Formula & Symmetry & System & Theory & Remark & Result & experimental value \\
\hline
tin platinum sulfide SnPtS4 & Imma & - & GGA-PBE & - & directionally averaged hole effective mass (harmonic mean) 0.672 mₑ & - \\
Pb2Pt2S3Se5 & - & ultrathin sheet & GGA-PBE & - & formation energy -0.22 eV atom⁻¹ & - \\
LiF (lithium fluoride) & - & neutral lithium self-interstitial, 54-atom simulation cell & GGA-PBEsol & - & theoretical max. energy gap near E_F 8.532 eV; theoretical gap between the highest occupied and lowest unoccupied levels 0.000 eV & undoped LiF (Fm-3m): band gap = 13.6 eV (direct) \\
TiIn & P-6m2 & (11-20) surface, 4.6 Å film & GGA-PBE & - & mean nearest-neighbour distance 2.772 Å; slab thickness d between the centres of the outermost atoms 3.257 Å; smallest interatomic separation 2.514 Å & - \\
W2C (ditungsten carbide) & P-31m & sulfur-for-carbon substitution (site 1 of 2), site fraction 1/9 & LAK & - & electronic density of states near the Fermi level (within about 0.4 eV) 0.426 states/eV per atom & - \\
AuCu2AsSe2S2 & Cmm2 & - & DFT-LDA & doubtful: it includes the strain energy of another functional's geometry & formation energy -0.07 eV atom⁻¹ & - \\
WS3 (tungsten trisulfide) & P4/ncc & ultrathin sheet, N = 2 layers & PBE+rVV10L & - & IP 5.83 eV & - \\
barium titanium nickel antimonide BaTiNi2Sb2 & R3m & - & GGA-PBEsol & - & atomic volume 21.9 Å³/atom & - \\
GaAl4AsSb4 & P1 & - & GGA-PBE & doubtful: it relaxed to a cell whose proportions differ from the given one's by over 8% & longitudinal wave velocity of the polycrystalline aggregate 4.649 km s⁻¹; transverse wave speed c_T in a polycrystalline solid 2.680 km s⁻¹; Debye temperature Θ_D from the average sound velocity 289.2 K & - \\
HfZrS3Te & Cm & ultrathin sheet, N = 3 layers & r²SCAN+D3(BJ) & doubtful: the smearing may have much effect on the result & IP 5.16 eV & - \\
W2S3Se & P-3m1 & neutral Se vacancy, 36-atom cell, from the pure elements & r²SCAN & doubtful: it includes the strain energy of another functional's geometry & formation energy E_f 2.58 eV & - \\
PbFCl-type SrFBr(100) slab & - & t_film = 8.4 Å & GGA-PBEsol & - & IP 5.99 eV & - \\
ZrNBr (zirconium nitride bromide) & - & ultrathin sheet & GGA-PBEsol & - & electron affinity (EA) 4.62 eV & - \\
Li2CdPb & Fm-3m & In substituting for Cd, 1 in 8 & SevenNet-l3i5 (machine-learned potential) & - & substitution energy E_sub -0.02 eV & - \\
BaCaTi2O6 & Amm2 & N substituting for O (3-fold site), 1 in 18 & GGA-PBEsol & - & net spin magnetic moment per cell 1 μ_B; maximum local spin moment 0.465 μ_B & - \\
SnGeSi4 & P-1 & neutral Ge vacancy, 36-atom cell, from the pure elements & vdW-DF-cx & doubtful: it includes the strain energy of another functional's geometry & formation energy E_f 2.47 eV & - \\
Hf-Au compound Hf2Au & I4/mmm & - & GGA-PBE & - & electronic density of states near the Fermi level (within about 0.2 eV) 0.366 states/eV per atom; Fermi velocity averaged over the Fermi surface 4.837 10⁵ m/s & - \\
Li-Au-Sn compound LiAuSn & P63/mmc & (10-10) surface plane, t_film = 8.2 Å & PET-OMAD-S (machine-learned potential) & - & surface formation energy 1.05 J/m² & - \\
LaRu3SiSb(11-20) slab & P-6m2 & t_film = 11.5 Å & GGA-PBE & - & work function φ 4.04 eV & - \\
GaSi5N8 & Pm & close pair & GGA-PBEsol & doubtful: it includes the strain energy of another functional's geometry & energy of the pair relative to the two isolated defects 0.530 eV & - \\
ScAgP2S6 & P-31c & sheet, 2 layers & r²SCAN & - & IP 6.35 eV & - \\
BaTaSbO6(11-20) slab & P312 & t_film = 8.1 Å & GGA-PBEsol & - & IP 7.30 eV & - \\
NaLi3C2O6 & C2/m & - & RPBE+D3 & doubtful: it includes the strain energy of another functional's geometry & formation energy -1.74 eV atom⁻¹ & - \\
Li2S (lithium sulfide) & Immm & phosphorus-for-sulfur substitution, (110)-oriented, in-plane biaxial strain of +3.6%, 1 of 8 sites doped & GGA-PBE & - & substitution energy E_sub 3.29 eV & - \\
zincblende tin carbide(110) slab & - & H-terminated 10.7 Å slab & HSE06@PBE & - & electron affinity (EA) 2.43 eV & - \\
zirconium titanium nitride ZrTiN2 & R-3m & - & GGA-PBE & - & formation energy -1.71 eV atom⁻¹ & - \\
MnP-type platinum silicide(010) slab & - & t_film = 3.6 Å & GGA-PBE & doubtful & electronic density of states near the Fermi level (within about 0.4 eV) 0.548 states/eV per atom & - \\
HfZrSn3S5Se5 & P3m1 & - & DFT-LDA & - & theoretical energy gap 0.28 eV & - \\
wurtzite MgO & P63mc & neutral O interstitial, 36-atom cell & HSE06@PBE & - & theoretical max. energy gap near E_F 4.976 eV; theoretical gap between the highest occupied and lowest unoccupied levels 4.976 eV & undoped MgO (Fm-3m): band gap = 8.0 eV (probably optical gap) \\
bismuth ruthenium iron oxide Bi2RuFeO6 & R3 & cadmium-for-ruthenium substitution, site fraction 1/4 & GGA-PBE & not the ground state; doubtful & electronic density of states near the Fermi level (within about 0.4 eV) 0.468 states/eV per atom; spin polarization near E_F 4.25 %; net spin magnetic moment per cell 14.72 μ_B; maximum local spin moment 3.426 μ_B & - \\
AgAlSb4O12 & P2/m & neutral F interstitial, 36-atom cell, from the pure elements & GGA-PBE & - & formation energy E_f -0.52 eV & - \\
Pd (palladium) & - & neutral hydrogen interstitial, 27-atom cell, chemical potentials of the pure elements & TPSS & doubtful: it includes the strain energy of another functional's geometry & formation energy E_f 0.05 eV & - \\